Calculated properties

Bi2FeRuO6 [R3] was studied in r2SCAN (remark: doubtful: it includes the strain energy of another functional's geometry), where its energy relative to the composition-weighted average of BiRuO3 and BiFeO3 in their R3c forms equals -4.332 meV per atom.